* gas-phase dissociative electron attachment e⁻ + Te(NH2)(NEt2) → Te(NEt2) + NH2⁻: CCSD(T)//ωB97X-D3(BJ) (remark: not checked against measurements) thermochemical threshold energy at 0 K 1.48 eV
* the gas-phase dissociative electron attachment e⁻ + V(NtBu)I3 → VI3⁻ + NtBu: B2GP-PLYP-D3(BJ)//ωB97X-D3(BJ) (remark: not checked against measurements; the double hybrid and the other functionals disagree) thermochemical threshold energy at 0 K 2.47 eV